Within DFT-PBEsol, ordered Al$_{0.75}$Ga$_{0.25}$O (P1, no. 1) is found to have a harmonic average of the effective mass of holes over crystal directions of 1.399 m₀, a shear modulus (VRH average) of 41.29 GPa, a modulus of elasticity (Hill average) of 108.5 GPa, a maximum zone-centre phonon frequency ω$_{max}$ of the modelled cell of 731.8 cm⁻¹, an alloy formation enthalpy from the Imm2 parent compounds GaO and AlO of -24.69 meV atom⁻¹ and a Voigt-Reuss-Hill Poisson ratio ν$_{VRH}$ of 0.314.
Within SCAN+rVV10, SrMgHgN$_2$ (I4mm, no. 107) (remark: doubtful: the gap is so narrow that the bands may be inverted) is found to have a harmonic average of the effective mass of holes over crystal directions of 0.589 m₀.
Within mBEEF, Cs$_2$CdO$_2$ (I4/mmm, no. 139) (remark: doubtful) is found to have a harmonic average of the effective mass of holes over crystal directions of 2.264 m₀.
Ca4PSbBr2 (P2/m) was studied in r²SCAN+SOC, where its harmonic average of the effective mass of holes over crystal directions equals 0.544 m₀.
GaAlTe2 (P-6m2) was studied in vdW-DF2, where its harmonic average of the effective mass of holes over crystal directions equals 0.166 m₀, its shear modulus (VRH average) equals 11.52 GPa, its modulus of elasticity (Hill average) equals 28.92 GPa, its elastic stiffness constant C$_{11}$ equals 57.74 GPa and its elastic stiffness constant C$_{12}$ equals 14.95 GPa.
Within DFT-PBEsol, Cs$_2$SiCl$_5$Br (I4mm, no. 107) is found to have a harmonic average of the effective mass of holes over crystal directions of 1.475 m₀, a shear modulus (VRH average) of 6.14 GPa, a modulus of elasticity (Hill average) of 15.58 GPa, an elastic stiffness constant C$_{11}$ of 21.32 GPa and an elastic stiffness constant C$_{12}$ of 5.70 GPa.
Within BLYP, LiNbS$_3$ (R3c, no. 161) is found to have a harmonic average of the effective mass of holes over crystal directions of 0.832 m₀.
Within DFT-r2SCAN, InGa$_5$Sb$_6$ (Pmm2, no. 25) (remark: doubtful: the gap is so narrow that the bands may be inverted) is found to have a harmonic average of the effective mass of holes over crystal directions of 0.049 m₀.
Within WC, HfTi$_2$C$_3$ (P3m1, no. 156) (remark: doubtful) is found to have a harmonic average of the effective mass of holes over crystal directions of 0.857 m₀.
Within PBEsol+D3(BJ), AuAlS$_2$ (R$\bar{3}$m, no. 166) is found to have a harmonic average of the effective mass of holes over crystal directions of 0.611 m₀.
Within r²SCAN+D3(BJ), Ga2Se5 (C2/m) is found to have a harmonic average of the effective mass of holes over crystal directions of 0.732 m₀.
Within MGGAC, TlPbTeI (R3m, no. 160) is found to have a harmonic average of the effective mass of holes over crystal directions of 0.339 m₀.